DFT results

formula & space group & system & theory & remark & result \\
\hline
monoclinic ordered In2S0.5Se2.5 & C2/m & - & PET-OMAD-S (machine-learned potential) & - & lowest zone-center optical phonon frequency (negative if imaginary) -60.23 cm⁻¹ \\
TlCuTiS3 & P21/m & - & PET-OMAD-S (machine-learned potential) & - & lowest zone-center optical phonon frequency (negative if imaginary) 30.51 cm⁻¹ \\
Fr2KI3 & P-3m1 & P-3m1 order with 17% unlike pairs & DFT-r2SCAN & - & configurational energy relative to the ordered P-3m1 structure containing 33% unlike pairs -0.019 meV per atom \\
tetragonal TiRhCo2 & P4/mmm & - & DFT-r2SCAN & doubtful: a missing or small moment may come from starting with too little spin, or none & elastic tensor component C13 182.0 GPa; elastic tensor component C33 342.3 GPa; elastic tensor component C44 170.7 GPa \\